Computed values

When a full inhibitor layer of 1,2,4-triazole (bound by triazole + OH* → C2H2N3* + H2O) on amorphous HfO2 with 6.7 OH per nm² (1.19 nm² cell, 4.2 molecules per nm²) is calculated with r2SCAN+rVV10 (remark: one patch of a glass that a learned potential made), the mean d_N-Hf at the adsorbate-surface interface is 2.35 angstrom, the Bader charge of the largest adsorbed moiety of a molecule, averaged over the molecules is -0.71 e and the Δμ_z of the cell relative to the uninhibited surface, with z along the outward normal and positive meaning positive end outward is -0.73 e Å.
We ran r2SCAN+rVV10 on a single Al atom on unsupported monolayer hexagonal BN with one B vacancy at 6% equibiaxial tensile strain (where the adatom comes to rest) (remark: this method missed its lab check) and found that its distance from the sheet's mid-plane is 0.00 angstrom.